DFT results

F2 H1 Na3 (C2/m), uniaxial strain ε = +0.8% along [100] | PBE | energy relative to the unstrained cell 0.171 meV/atom | uniaxial stress, positive in tension 0.480 GPa
HfNb3Mo2C3 (hafnium niobium molybdenum carbide) (P3m1) | PBEsol (remark: doubtful: it includes the strain energy of another functional's geometry) | energy of formation -0.45 eV per atom
KLaTi2O6 (Amm2) | r²SCAN (remark: without LO-TO splitting) | top optical phonon 744 cm⁻¹
Ga2AlN3 (gallium aluminum nitride) (P3m1) | PW91 | mean electron mass 0.19 electron masses